Simulation summary

crystal & symmetry & case & method & remark & result & experiment \\
\hline
IrCo$_{3}$Ag & R3m, no. 160 & - & mBEEF & - & density of states within about 0.2 eV of the Fermi energy 0.845 states/eV per atom; spin polarisation in the vicinity of the Fermi level -55.46 %; maximum spin magnetic moment on a single atom 1.992 μ_B & - \\
Ti6Ga2N & Fm-3m & - & r2SCAN & doubtful: the cell is unstable against strain in DFT & elastic tensor component C$_{11}$ 85.32 GPa; elastic tensor component C$_{12}$ 179.4 GPa; elastic tensor component C$_{44}$ 85.87 GPa & - \\
Sr$_{3}$AsClBr$_{2}$ & P4/mmm, no. 123 & (001) plane strained biaxially by +1%, remaining dimensions unchanged & HSE06 & - & electron effective mass 0.41 m₀ & - \\
Pb$_{3}$CdS$_{4}$ & P-43m, no. 215 & - & GW (G0W0@HSE06) & - & calculated minimum direct band gap 2.137 eV; median optical transition energy E$_{med}$ 5.386 eV & - \\
NaCaIrH6 & P4/nmm & -0.8% biaxial strain in the (001) plane & PBEsol & - & electron effective mass 0.52 m₀ & - \\
C$_{22}$H$_{14}$N$_{2}$ & P2$_{1}$/c, no. 14 & pressure: 3 GPa & r2SCAN+D3(BJ) & - & minimum optical phonon frequency ω$_{min}$ at the Γ point (imaginary modes negative) 54.62 1/cm & - \\
BaHOI & P6$_{3}$mc, no. 186 & - & SevenNet-0 (machine-learned potential) & - & bulk modulus B$_{0}$ 23 GPa & - \\
MgAuF5 & P-1 & - & PBEsol & - & ΔH$_{f}$ -2.1 eV atom⁻¹ & - \\
Nb$_{8}$Pb & I4/mmm, no. 139 & - & PBEsol & without LO-TO splitting & highest phonon wavenumber at q = 0 (without LO–TO splitting) 229 1/cm & - \\
Pd$_{3}$Ni$_{5}$ & P4/mmm, no. 123 & - & EAM (force field) & - & atomic volume 13 Å^3/atom & - \\
Ba2AgLiTe2F2 & P-4m2 & - & evGW@r2SCAN & - & calculated minimum direct band gap 3.699 eV; median optical transition energy E$_{med}$ 6.623 eV & - \\
TlFeSe2 & C2/m & - & HSE06 & not the ground state; doubtful: it relaxed to a cell whose proportions differ from the given one's by over 8% & calculated band gap 0.0 eV & band gap 0.68 eV (electrical conductivity vs temperature) \\
MgAl$_{2}$GeO$_{6}$ & P-3m1, no. 164 & (0001) plane strained biaxially by -2.4%, remaining dimensions unchanged & GW (G0W0@HSE06) & - & calculated band gap 4.0 eV & - \\
Ga$_{4}$BAs$_{2}$Sb$_{3}$ & Imm2, no. 44 & - & SevenNet-0+D3(BJ) (machine-learned potential) & - & minimum optical phonon frequency ω$_{min}$ at the Γ point (imaginary modes negative) 40.79 1/cm & - \\
SnZnAg$_2$STe$_3$ & Cm & biaxially strained by -2% in the (001) plane & PBEsol & - & calculated band gap 0.0 eV & - \\
LaPdO4 & P-1 & - & PET-OMat-S (machine-learned potential) & - & minimum optical phonon frequency ω$_{min}$ at the Γ point (imaginary modes negative) 40.68 1/cm & - \\
FePt9Cu2 & P4/mmm & - & PBEsol & - & density of states within about 0.4 eV of the Fermi energy 0.898 states/eV per atom; spin polarisation in the vicinity of the Fermi level -12.12 %; maximum spin magnetic moment on a single atom 3.131 μ_B & - \\
Pt$_{2}$RuAl$_{4}$ & R3m, no. 160 & - & r2SCAN+rVV10 & - & atomic volume 15 Å^3/atom & - \\
LiMgFeO$_{3}$ & Imm2, no. 44 & uniaxial strain ∥ [001]: +1.5%, transverse dimensions constant & PET-OMat-S (machine-learned potential) & - & E(ε) − E(0) 1.583 meV/atom; uniaxial stress (tension positive) 3.645 GPa & - \\
rock-salt TaC & Fm-3m & - & SCAN & - & calculated band gap 0.0 eV & - \\
BaZrSe$_{3}$ & I4/mcm, no. 140 & - & N12 & - & arithmetic mean of the Voigt and Reuss shear moduli 26.49 GPa; VRH-averaged elastic modulus E 69.55 GPa; elastic tensor component C$_{11}$ 91.31 GPa; elastic tensor component C$_{12}$ 38.56 GPa; elastic tensor component C$_{13}$ 44.77 GPa & - \\
In$_{3}$AlP$_{3}$As & Amm2, no. 38 & - & PET-OMat-S (machine-learned potential) & - & atomic volume 26 Å^3/atom & - \\
NiPtAgCuGa4 & Pmm2 & - & r2SCAN & - & ρ 9.971 g cm⁻³; mean NN distance 2.554 Å; unit cell dimension a 3.804 Å; lattice parameter b 3.887 Å; c-axis lattice parameter 7.930 Å; average of the 12 shortest interatomic distances from the Ga site 2.789 Å & - \\
NaBaCdBi & F-43m, no. 216 & - & r2SCAN & - & ΔH$_{f}$ -0.6 eV atom⁻¹ & - \\